1. amorphous InGaZnO₄, O atom (bonded to 1 Ga and 2 Zn; 3.36 Å from the defect) at interstitial H (charge -1; as a hydroxyl; nearest metals Ga at 2.5 Å, Zn at 2.7 Å, In at 3.0 Å, In at 3.2 Å and Zn at 3.6 Å): r²SCAN (remark: not checked against measurements; a learned potential made the glass; metals trap two of the electrons, and in HSE06 such forms are almost never as stable as charge +1; includes a lasting rearrangement of the glass; without the cell's charged background, about 0.2 eV higher per unit of positive charge; with the core hole its sign may differ) initial-state ΔBE(O 1s) vs. the O mean in the defect-free film -0.30 eV, initial-state ΔBE(O 1s) vs. the same atom without the defect -0.23 eV
2. amorphous In-Ga-Zn-O (In:Ga:Zn = 5:1:3), O atom (bonded to 3 In and 1 Zn; 3.43 Å from the defect) at interstitial H (charge -1; as a hydroxyl; nearest metals Zn at 2.6 Å, In at 2.8 Å, In at 2.9 Å, In at 3.1 Å and In at 3.1 Å): r²SCAN (remark: not checked against measurements; a learned potential made the glass; metals trap two of the electrons, and in HSE06 such forms are almost never as stable as charge +1; includes a lasting rearrangement of the glass; without the cell's charged background, about 0.2 eV higher per unit of positive charge; with the core hole its sign may differ) initial-state ΔBE(O 1s) vs. the O mean in the defect-free film 0.20 eV, initial-state ΔBE(O 1s) vs. the same atom without the defect 0.11 eV
3. amorphous In-Ga-Zn-O (In:Ga:Zn = 1:2:1), O atom (bonded to 1 In and 2 Ga; 3.36 Å from the defect) at interstitial H (charge -1; as H on metal; nearest metals Zn at 1.6 Å, In at 1.9 Å, Ga at 2.8 Å, In at 2.9 Å and In at 2.9 Å): r²SCAN (remark: not checked against measurements; a learned potential made the glass; usually not the lowest form at this charge; without the cell's charged background, about 0.2 eV higher per unit of positive charge; with the core hole its sign may differ) initial-state ΔBE(O 1s) vs. the O mean in the defect-free film -0.17 eV, initial-state ΔBE(O 1s) vs. the same atom without the defect -0.10 eV
4. amorphous In-Ga-Zn-O (In:Ga:Zn = 4:2:3), O atom (of a hydroxyl; neighbours Ga at 2.11 Å (which has 6 O), In at 2.18 Å (6 O), In at 2.51 Å (6 O); H at 1.008 Å; 1.01 Å from the defect) at interstitial H (charge +1; as a hydroxyl; nearest metals Ga at 2.5 Å, In at 2.5 Å, In at 2.6 Å, Ga at 2.7 Å and In at 2.8 Å): r²SCAN (remark: not checked against measurements; a learned potential made the glass; without the cell's charged background, about 0.2 eV higher per unit of positive charge; with the core hole its sign may differ) initial-state ΔBE(O 1s) vs. the O mean in the defect-free film 0.55 eV, initial-state ΔBE(O 1s) vs. the same atom without the defect 1.05 eV